Computed values

[HSE06 + SOC] CaMg5Bi4 (No. 164), electrons in the conduction band: Seebeck coefficient S at T = 600 K and doping concentration 1e+18 cm⁻³ = -76 uV/K, Seebeck coefficient S at T = 600 K and doping concentration 1e+19 cm⁻³ = -91 uV/K, Seebeck coefficient S at T = 600 K and doping concentration 1e+20 cm⁻³ = -141 uV/K, Seebeck coefficient S at T = 600 K and doping concentration 1e+21 cm⁻³ = -33 uV/K